Computed values

[rev-vdW-DF2] CCHCHCCHC adsorbed on Ir(111) (remark: this method missed its lab check): energy of formation from CH4(g) and H2(g) = 5.84 eV
[ωB97M-V/SMD//B3LYP-D4 with 12 explicit outer waters] the aqueous equilibrium [MoO2(H2O)4]²⁺ ⇌ [MoO2(OH)(H2O)3]⁺ + H⁺ (remark: this method missed its lab check; the method's mean absolute error on like measurements is 1.6 log units): dissociation constant (pKa, 25 °C) = -3.6, ΔrG° at 25 °C = -20.3 kJ/mol
[transition-state theory on RPBE//r2SCAN+rVV10] α-cristobalite SiO2(101) with 4.9 single silanols per nm², reaction O-Hf(NEt2)3* + H2O + H2O → O-Hf(NEt2)2(OH)* + HNEt2 + H2O (co-reactant's ligand exchange; following O-H* + Hf(NEt2)4 → O-Hf(NEt2)3* + HNEt2; the grafted Hf is bonded to one O and one OH of the surface), 1.63 nm² cell (remark: r2SCAN+rVV10 missed its lab check on barriers; a barrierless path may exist; a higher saddle may lie on the way; a lower path may exist): log10(k/s⁻¹) from the adsorbed state at 100 °C = 3.4, log10(k/s⁻¹) from the adsorbed state at 200 °C = 5.1, log10(k/s⁻¹) from the adsorbed state at 300 °C = 6.2, log10(k/s⁻¹) from the adsorbed state at 400 °C = 7.0
[LAK on r2SCAN geometries] bulk Ge (Fd-3m) containing Bi_Ge defects at a site fraction of 1.56% (6.8×10²⁰ cm⁻³), periodically repeated neutral dopants, lattice constants fixed at the undoped r2SCAN values, no SOC, L-point conduction band edge (remark: the same calculation in HSE06 missed its lab check): Burstein–Moss shift of the undoped host at the same electron concentration in the rigid-band approximation = 0.370 eV, rigid-band electron optical effective mass of the undoped host at equal carrier density = 0.180 m_0, ħω_p (unscreened, undoped host in the RBA, equal electron density) = 2.29 eV
[HSE06] tetragonal BTO, Fe dopant on a Ti site, μi = μi(pure element) for every species (remark: the perfect host is probably unstable at 0 K; a hybrid suits this metal reservoir poorly; not checked against measurements): formation energy for EF in the middle of the band gap = 5.29 eV, ground-state defect charge for EF − EV = Eg/2 = -1 e, formation energy in the +2 charge state with the Fermi level at the valence band maximum = 5.38 eV, formation energy in the +1 charge state with the Fermi level at the valence band maximum = 5.79 eV, formation energy in the -1 charge state with the Fermi level at the valence band maximum = 6.98 eV, formation energy in the -2 charge state with the Fermi level at the valence band maximum = 9.49 eV
[r2SCAN-D4//ωB97X-D3(BJ)] gas-phase dissociative ionization e⁻ + Rh(MeCp)(CO) → Rh(MeCp)⁺ + CO + 2 e⁻ (remark: not checked against measurements; a ground state's spin is unsure): 0 K thermochemical threshold energy = 8.61 eV
[harmonic transition-state theory on r2SCAN+rVV10//rev-vdW-DF2] the reaction Ti(CH3)2(Cp)* → Ti(CH3)2* + (Cp)* on Al-terminated Al3Ti(110) (remark: the same calculation in rev-vdW-DF2 missed its lab check on barriers; may include the slab's own magnetism; only an estimate, as no saddle converged): log10 kf(200 °C) in s⁻¹ = -1.2, log10 kf(300 °C) in s⁻¹ = 1.3, log10 kf(400 °C) in s⁻¹ = 3.0
[rev-vdW-DF2] Co(CO)2 adsorbed on the Co (0001) facet: q_ads (Bader) = -0.66 e, ΔΦ_ads at an area of 0.85 nm² per adsorbate = 0.18 eV, maximum harmonic vibrational wavenumber of the adsorbate = 1775 cm⁻¹
[r2SCAN+rVV10//rev-vdW-DF2] reaction Co(Me-amd)2(g) + 2 SiH4(g) → CoSi2(s) + 2 CH3NC(CH3)NCH2(g) + 5 H2(g), Me-amd: N,N'-dimethylacetamidinate (remark: this method missed its lab check, putting depositions too far uphill): ΔE_elec of reaction = 0.37 eV, reaction free energy ΔG(T = 200 °C, pi = 1 bar for each gas) = -2.20 eV, reaction free energy ΔG(T = 300 °C, pi = 1 bar for each gas) = -2.65 eV, reaction free energy ΔG(T = 400 °C, pi = 1 bar for each gas) = -3.11 eV
[PBEsol] ZrO2 (polar orthorhombic Pca2₁) doped with Gd on 6.25% of the cation sublattice and charge-balanced by vacancies on 1.56% of O sites, no applied stress, one SQS realization with cell contents Zr30Gd2O63 (remark: not checked against measurements): tr(ε∞)/3 = 5.43
[r2SCAN+rVV10] hydroxylated monoclinic HfO2(-111) slab carrying 2.3 bridging and 2.3 terminal OH groups per square nanometer, band of the O-H stretch of hydrogen-bonded OH bonded to two Hf (3 modes per cell), computational cell 1.3 nm² in area (remark: such values missed their lab check in r2SCAN+rVV10; rough for a hydrogen-bonded group): anharmonic wavenumber estimated from a Morse potential = 2811 cm⁻¹
[r2SCAN+rVV10 on rescaled r2SCAN geometries] TaN (tantalum nitride) (P-6m2, No. 187), bound H–vacancy pair, with the vacancy on the N site, (remark: not checked against measurements): base-10 logarithm of the number of vacancies per host atom needed to bind half of the hydrogen atoms at 100 °C = -9.7, base-10 logarithm of the number of vacancies per host atom needed to bind half of the hydrogen atoms at 400 °C = -5.9, base-10 logarithm of the number of vacancies per host atom needed to bind half of the hydrogen atoms at 800 °C = -4.2